{"compound": "subsurface interstitial N under the Cu(100) surface", "system": "1.7 N atoms/nm², most stable site up to 2.15 Å deep", "method": "rev-vdW-DF2", "N vibrational frequency (lowest of three modes, frozen lattice) [cm^-1]": 430, "vibrational wavenumber of N in the frozen host (intermediate mode of three) [cm^-1]": 509, "highest of the three vibrational frequencies of N (host atoms fixed) [cm^-1]": 512}
{"compound": "interstitially dissolved nitrogen just under the stepped (321) face of molybdenum", "system": "1.8 × 10¹⁴ N atoms/cm², most stable position down to a depth of 2.15 Å", "method": "rev-vdW-DF2", "N vibrational frequency (lowest of three modes, frozen lattice) [cm^-1]": 398, "vibrational wavenumber of N in the frozen host (intermediate mode of three) [cm^-1]": 435, "highest of the three vibrational frequencies of N (host atoms fixed) [cm^-1]": 718}
{"compound": "atomic N on the stepped Ir(211) surface", "system": "1.4 N atoms per nm², energetically preferred site", "method": "rev-vdW-DF2", "N vibrational frequency (lowest of three modes, frozen lattice) [cm^-1]": 188, "vibrational wavenumber of N in the frozen host (intermediate mode of three) [cm^-1]": 585, "highest of the three vibrational frequencies of N (host atoms fixed) [cm^-1]": 619}
{"compound": "saddle-point configuration for an inward N hop at the (Ni,Si)-terminated NiSi(111) surface", "system": "axes b < a < c, the most weakly bound atom of an adsorbed layer of 10.4 N atoms/nm² (8 per cell), with the others left on the surface, between its most stable site up to 2.15 Å deep and that 2.15 to 4.3 Å deep", "method": "rev-vdW-DF2", "remark": "a whole plane shifted sideways, so it may depend on the slab's size", "lower frequency of the two N modes orthogonal to the reaction coordinate in a rigid host [cm^-1]": 497, "N vib. freq. (fixed host, higher of 2 modes ⊥ to path) [cm^-1]": 616}
{"compound": "additional N atom in a-Ti₄₂Si₈N₅₀", "system": "in one cell, at the most stable site, with nearby atoms Si 1.72, Ti 2.09, Ti 2.12, Ti 2.27, Ti 2.60 Å away", "method": "r²SCAN", "remark": "a learned potential made the glass", "N vibrational frequency (frozen host, lowest of three modes) [cm^-1]": 363, "frequency of the second-lowest of the three nitrogen vibrational modes with the host held fixed [cm^-1]": 497, "highest of the three N vibrational frequencies with host atoms fixed [cm^-1]": 748}